Calculated properties

TiBr4 on the bare copper (111) surface, non-dissociative adsorption, θ = 1.14 nm⁻² by rev-vdW-DF2 → shortest Ti_ads–Cu_surf bond distance 2.35 Å